First-principles data

| compound | space group | system | functional | theoretical band gap [eV] |
|---|---|---|---|---|
| LaIrNiAs2 | P4/nmm | (100) surface, 8.7 Å film | PBE | 0.0 |